We ran ωB97M-V/SMD//B3LYP-D4 on the third intermediate in the aqueous cleavage of the Si-O bond of Si(OSiH3)2(OH)-OSiH3 (a cluster model of SiO2) by NH2O⁻ (3 further explicit waters, etchant at 1 mol/L, associative path; at this point: adduct) and found that its Wiberg index of the scissile Si–O bond to the leaving group is 0.53, its charge of the central Si in Knizia's intrinsic atomic orbital scheme is 1.84 e and its charge of the departing O atom in the intrinsic atomic orbital basis is -1.02 e.
When the gas-phase reaction Zr(NHiPr)(NMe2)3 → Zr(NH2)(NMe2)3 + propene is calculated with ωB97M-V//PBE0-D3(BJ) (remark: not checked against measurements), the enthalpy of activation, ΔH‡, at T = 298 K for one step is 281.0 kJ mol⁻¹, the one-step activation free energy at 298 K and 1 bar is 284 kJ mol⁻¹, the one-step activation free energy at 500 K and 1 bar is 285 kJ mol⁻¹ and the one-step activation free energy at 700 K and 1 bar is 286 kJ mol⁻¹.